Simulation summary

Hg3 S2 Se1 (space group Pnma), start: HSE06
functional: G0W0@HSE06 with spin-orbit coupling
margin of the class by G0W0: 0.85 eV
inversion energy by G0W0 (negative if inverted): 0.85 eV

half-Heusler YAuPb, start: HSE06
functional: G0W0@HSE06 with spin-orbit coupling
margin of the class by G0W0: 0.21 eV
inversion energy by G0W0 (negative if inverted): -0.21 eV

Bi2 Pb1 Te4 (space group R-3m), start: HSE06
functional: G0W0@HSE06 with spin-orbit coupling
margin of the class by G0W0: 0.29 eV
inversion energy by G0W0 (negative if inverted): -0.44 eV

LiAlGe7 (space group P-43m), start: HSE06
functional: G0W0@HSE06 with spin-orbit coupling
margin of the class by G0W0: 0.51 eV
inversion energy by G0W0 (negative if inverted): 0.51 eV

Hg1 Te1 (space group P42/mnm), start: HSE06
functional: G0W0@HSE06 with spin-orbit coupling
margin of the class by G0W0: 0.03 eV
inversion energy by G0W0 (negative if inverted): -0.21 eV

Ca1 Pb3 S1 Se3 (space group Pm-3m), start: r²SCAN
functional: G0W0's levels and their symmetry (from r2SCAN, with HSE06's spin-orbit coupling)
margin of the class by G0W0: 0.33 eV
inversion energy by G0W0 (negative if inverted): 0.33 eV

SrCaIn4Sb2As2 (space group P-3m1), start: HSE06
functional: G0W0@HSE06 with spin-orbit coupling
margin of the class by G0W0: 0.28 eV
inversion energy by G0W0 (negative if inverted): 0.28 eV

Pt1 Sb2 Te5 (space group P-3m1), start: HSE06
functional: G0W0@HSE06 with spin-orbit coupling
margin of the class by G0W0: 0.41 eV
inversion energy by G0W0 (negative if inverted): -0.41 eV

SnGe (space group F-43m), start: HSE06
functional: G0W0@HSE06 with spin-orbit coupling
margin of the class by G0W0: 0.11 eV
inversion energy by G0W0 (negative if inverted): -0.11 eV